Al(N(CH3)2)2(dmap) adsorbed on Al-terminated NiAl(100), dmap: 1-dimethylamino-2-propoxide by detailed balance with unit sticking on RPBE//rev-vdW-DF2 (remark: the same calculation in rev-vdW-DF2 missed its lab check on binding energies) => log10 of the desorption rate constant in s⁻¹ (200 °C) 8.6, log10 of the desorption rate constant in s⁻¹ (300 °C) 10.7, log10 of the desorption rate constant in s⁻¹ (400 °C) 12.1